DFT results

compound & case & functional & remark & result \\
\hline
isolated Tc⁰–Hf⁰ atom pair & lowest-lying state found, unrestricted orbitals & scalar-relativistic r2SCAN & - & net number of unpaired spins (0.8 Å apart) 1; net number of unpaired spins (0.9 Å apart) 1; net number of unpaired spins (1 Å apart) 1; net number of unpaired spins (1.1 Å apart) 1; net number of unpaired spins (1.2 Å apart) 1; net number of unpaired spins (1.3 Å apart) 1 \\
isolated B⁰–Xe⁰ atom pair & lowest-lying state found, unrestricted orbitals & scalar-relativistic Hartree-Fock & unlike r2SCAN's & net number of unpaired spins (0.2 Å apart) 3; net number of unpaired spins (0.3 Å apart) 3; net number of unpaired spins (0.5 Å apart) 1; net number of unpaired spins (1.8 Å apart) 3 \\
isolated Ru⁰–Hg⁰ atom pair & lowest-lying state found, unrestricted orbitals & scalar-relativistic Hartree-Fock & unlike r2SCAN's & net number of unpaired spins (0.7 Å apart) 2; net number of unpaired spins (0.8 Å apart) 2; net number of unpaired spins (1.2 Å apart) 4; net number of unpaired spins (1.3 Å apart) 4; net number of unpaired spins (1.6 Å apart) 4; net number of unpaired spins (1.8 Å apart) 4 \\
an isolated pair of neutral P and Zn atoms & lowest electronic state found, spin-unrestricted & scalar-relativistic r2SCAN & - & net number of unpaired spins (0.5 Å apart) 1; net number of unpaired spins (0.6 Å apart) 1; net number of unpaired spins (0.7 Å apart) 1; net number of unpaired spins (0.8 Å apart) 1; net number of unpaired spins (0.9 Å apart) 1; net number of unpaired spins (1 Å apart) 1 \\
isolated Mn⁰–Sb⁰ atom pair & lowest-lying state found, unrestricted orbitals & scalar-relativistic ωB97M-V & unlike r2SCAN's & net number of unpaired spins (0.3 Å apart) 2; net number of unpaired spins (0.6 Å apart) 0.00; net number of unpaired spins (1.3 Å apart) 2; net number of unpaired spins (1.6 Å apart) 2; net number of unpaired spins (1.8 Å apart) 2 \\
an isolated pair of neutral Mn and Sn atoms & lowest electronic state found, spin-unrestricted & scalar-relativistic CCSD(T) & unlike r2SCAN's & net number of unpaired spins (1.4 Å apart) 1; net number of unpaired spins (1.5 Å apart) 3; net number of unpaired spins (1.6 Å apart) 3 \\
isolated Cl⁰–Ru⁰ atom pair & lowest-lying state found, unrestricted orbitals & scalar-relativistic ωB97M-V & unlike r2SCAN's & net number of unpaired spins (1 Å apart) 1 \\
isolated Hg⁰–Bi⁰ atom pair & lowest-lying state found, unrestricted orbitals & scalar-relativistic r2SCAN & - & net number of unpaired spins (1 Å apart) 1; net number of unpaired spins (1.1 Å apart) 1; net number of unpaired spins (1.2 Å apart) 1; net number of unpaired spins (1.3 Å apart) 1; net number of unpaired spins (1.4 Å apart) 1; net number of unpaired spins (1.5 Å apart) 1 \\